Sr₂PI in No. 166 by r2SCAN+rVV10 shifted to the HSE06 gap → index of refraction at 589 nm for light polarized perpendicular to the c-axis 2.55, n (E ∥ c, λ = 589 nm) 2.50
AcTcO₄F₂ in No. 1 by r2SCAN shifted to the HSE06 gap → refractive index at 589 nm in a direction 13° from the b axis 1.87, refractive index for 589 nm light polarised at an angle of 24° to the a-axis 1.92, index of refraction at 589 nm for light polarized 37° from the c-axis 1.93